Computed values

At the r²SCAN level, ordered Sr<sub>0.5</sub>Ca<sub>0.5</sub>F<sub>2</sub> in Cmcm shows a unit cell dimension a of 4.209 Å, a lattice parameter b of 17.28 Å, a c-axis lattice parameter of 5.863 Å, a mass per unit volume of 3.173 g/cm^3 and an average nearest-neighbor distance of 2.281 Å.
According to HSE06, BaO<sub>3</sub>Sr<sub>3</sub> in Imm2 (biaxial ε<sub>∥</sub> = +1%, (001) plane) has a unit cell dimension a of 8.233 Å, a lattice parameter b of 8.315 Å, a c-axis lattice parameter of 11.38 Å, a mass per unit volume of 3.823 g/cm^3, an average nearest-neighbor distance of 2.443 Å and a shortest Sr nearest-neighbour distance of 2.401 Å.